DFT results

We ran r2SCAN+rVV10 on the band of the N-N stretch of NH bonded to Hf and N (mixed with the symmetric N-C stretch of CH3 bonded to N; rock of CH3 bonded to N; one mode per cell) at the reacting site after the step O-HfCl3* + Me2NNH2 → O-HfCl2(NHNMe2)* + HCl (earlier: HfCl4 binds at O-H and loses Cl as HCl) on hydroxylated α-cristobalite SiO2(101) (single silanols, 4.9 OH/nm²) (1.6 nm² cell) (remark: not checked against measurements; the product may have lower forms) and found that its IR band intensity per simulation cell (electric field along the surface normal) is 36 km/mol.